First-principles data

Ga$_4$P$_2$AsSb (I$\bar{4}$2m); rVV10 (remark: doubtful: it includes the strain energy of another functional's geometry); enthalpy of formation -0.27 eV atom⁻¹
MgMn$_3$STe$_3$ (C2); PET-OMat-S (machine-learned potential) (remark: doubtful); enthalpy of formation -0.36 eV atom⁻¹
ScPdAs (F$\bar{4}$3m); SCAN; enthalpy of formation -1.19 eV atom⁻¹
Ir$_3$S$_8$ (R$\bar{3}$); r2SCAN meta-GGA; enthalpy of formation -0.45 eV atom⁻¹
WMo$_7$ (Cmmm); HSE06 hybrid DFT; enthalpy of formation 0.01 eV atom⁻¹
Sn$_3$PtS$_3$Se$_5$ (P3m1); HSE06 hybrid DFT (remark: doubtful: it includes the strain energy of another functional's geometry); enthalpy of formation -0.39 eV atom⁻¹
Sr2MgIn3 (Cm); DFT (PBEsol); enthalpy of formation -0.43 eV atom⁻¹
CsLiCdS$_2$ (I$\bar{4}$m2); DFT (PBEsol); enthalpy of formation -1.11 eV atom⁻¹
MgAgInAl (Cm); OFR2; enthalpy of formation -0.05 eV atom⁻¹
W$_5$Nb$_3$ (P$\bar{4}$m2); HSE06 hybrid DFT; enthalpy of formation 0.18 eV atom⁻¹
ZrRuCoGa (F-43m); r2SCAN meta-GGA; enthalpy of formation -0.51 eV atom⁻¹
CaZnGeS$_4$ (I$\bar{4}$); mBEEF; enthalpy of formation -1.08 eV atom⁻¹
TaTiMoRh (P4mm); DFT (PBEsol); enthalpy of formation -0.45 eV atom⁻¹
CsCd2BO3BrCl (R3); DFT-LDA (remark: doubtful: it includes the strain energy of another functional's geometry); enthalpy of formation -1.81 eV atom⁻¹
Tl$_2$O$_6$BrCl (R3m); DFT (PBEsol); enthalpy of formation -0.32 eV atom⁻¹
HfMoS2Te2 (P3m1); vdW-DF; enthalpy of formation -0.85 eV atom⁻¹
Ba$_2$MgS$_2$Br$_2$ (I4/mmm); HSE06 hybrid DFT; enthalpy of formation -2.16 eV atom⁻¹
Ga$_3$Al$_2$As$_4$Sb (R3m); DFT (PBEsol); enthalpy of formation -0.30 eV atom⁻¹
KNaLiVSe4 (I-4); DFT (PBEsol); enthalpy of formation -0.91 eV atom⁻¹
BaFeZnF$_6$ (P312); r2SCAN meta-GGA; enthalpy of formation -3.03 eV atom⁻¹
Zr$_2$RuRh (Fm$\bar{3}$m); DFT (PBEsol); enthalpy of formation -0.68 eV atom⁻¹
AgCu2Al (Ama2); DFT (PBEsol); enthalpy of formation -0.10 eV atom⁻¹
HfLiNi (I4mm); AM05; enthalpy of formation -0.03 eV atom⁻¹
TiTa2NbC4 (Pmm2); r2SCAN meta-GGA; enthalpy of formation -0.85 eV atom⁻¹
Rb$_2$SeCl$_4$IBr (I4mm); DFT (PBEsol); enthalpy of formation -1.12 eV atom⁻¹
Mn$_2$InSn (P4/mmm); rev-vdW-DF2 (remark: not the ground state); enthalpy of formation 0.28 eV atom⁻¹
Sb$_2$Ga$_2$PAs$_3$ (Pmm2); MS-B86bl; enthalpy of formation 0.14 eV atom⁻¹
RuAl7 (P4/mmm); PET-OMAD-S (machine-learned potential); enthalpy of formation -0.15 eV atom⁻¹
Zr$_2$ZnN (P6$_3$/mmc); revTPSS (remark: doubtful: it includes the strain energy of another functional's geometry); enthalpy of formation -1.01 eV atom⁻¹
ZnAgVO$_4$ (I$\bar{4}$); r2SCAN meta-GGA; enthalpy of formation -1.81 eV atom⁻¹
Rb3KI4 (Cmmm); SCAN (remark: doubtful: it includes the strain energy of another functional's geometry); enthalpy of formation -1.82 eV atom⁻¹
tetragonal Be<sub>2</sub>GeP<sub>4</sub>Ti (I-4); GAM; enthalpy of formation 0.10 eV atom⁻¹